DFT results

r2SCAN, from the Fermi surface run on YHfN2 [R-3m] finished: mean free-carrier plasma frequency ωpl = 6.37 eV
HSE06 hybrid DFT run on CaY2Te4 [P2/m] (remark: without LO-TO splitting) finished: top zone-centre optical mode = 203 cm-1
r2SCAN meta-GGA run on Y3GaTe2 [Immm] finished: density = 5.76 g cm⁻³, E_hull (compound itself excluded from the hull) = 19 meV/atom, E_coh = 4.61 eV atom⁻¹, DOS(EF) = 0.26 per eV per atom
HSE06 hybrid DFT run on BiInTe [Pnma] finished: ΔEf = -0.3 eV atom⁻¹